First-principles data

Q: What does rev-vdW-DF2 give for a sheet of MoSeTe in P63mc (1 layer) (remark: doubtful)?
A: The ionization potential (IP) is 4.96 eV.

Task: estimate the DFT-PBEsol result for calcium fluoride hydride (CaHF) in F-43m.
Answer: average volume per atom 13.1 Å³/atom

Task: estimate the DFT-PBEsol result for lithium aluminum disulfide (LiAlS2) in P3m1.
Answer: lattice constant a 3.764 Å, unit-cell edge length c 6.411 Å, crystal density 2.070 g/cc, ⟨d_NN⟩ 2.234 Å and minimum atomic pair distance r_min 2.131 Å

Task: estimate the DFT-PBE result for a (010)-oriented Mg2ZnO3 surface in C2/m (13.6 Å thick layer).
Answer: EA 3.56 eV

Task: estimate the SevenNet-0 (machine-learned potential) result for Si3GeN4O2 in P1.
Answer: alloy formation enthalpy from the Cmc21 parent compounds Ge2N2O and Si2N2O 1.767 meV/atom

Task: estimate the DFT-r2SCAN result for Hf substituting for Al in Ba2AlTaO6 in Fm-3m (1 in 4) (remark: doubtful).
Answer: M_tot per cell 0.333 Bohr magnetons and maximum site-projected spin moment 0.065 Bohr magnetons

Task: estimate the DFT-PBE result for Y2Al3In3N8 in Cmm2.
Answer: crystal density 5.194 g/cc, ⟨d_NN⟩ 2.052 Å, lattice constant a 6.959 Å, lattice parameter b 6.964 Å, unit-cell edge length c 9.437 Å and average bond length from Al to its 6 closest atoms 2.368 Å

Q: What does DFT-PBEsol give for Ta at the Ti position (Ta_Ti) in TiSi2-type titanium digermanide (dopant: Ta, 12.5%)?
A: The electronic DOS in a window of about ±0.4 eV centered on the Fermi energy is 0.347 states/eV per atom.

Q: What does DFT-PBEsol give for Co4SiGe3 in Cm?
A: The lowest zone-centre optic mode frequency (negative when imaginary) is 122.7 cm-1.

Task: estimate the DFT-PBEsol result for YSc4Al2InN8 in Pm.
Answer: heat of formation -1.48 eV per atom

Task: estimate the PBE+D2 result for a two-dimensional structure of 3R-moly disulfide (4L).
Answer: harmonic mean of the directional hole effective masses 0.695 m0

Q: What does GFN1-xTB (tight binding) give for Ga3AlSbPAs2 in Pm?
A: The average volume per atom is 24.1 Å³/atom.